We ran DFT (r2SCAN) on a Cl–vacancy defect pair (Cl_Te–V_Zn) in zinc-blende ZnTe (C3v-symmetric defect, net charge -1) and found that its mean distance from Cl to 3 Zn neighbours (for the defect's Cl, 64-site cell, one k-point) is 2.564 Å and its net spin moment is 0 μB.